Compound & Theory & Remark & Result \\
\hline
As-Te-Sb-Se glass (26 at.% Te, 24 at.% Sb and 20 at.% Se, balance As) & r2SCAN & a learned potential made the glass & static relative permittivity 28.1 \\
amorphous Ti38Hf33La29 oxide & r²SCAN with HSE06's shift & a learned potential made the glass & theoretical optical band gap E$_g$ from the Tauc plot 4.52 eV; n (λ = 633 nm) 2.156 \\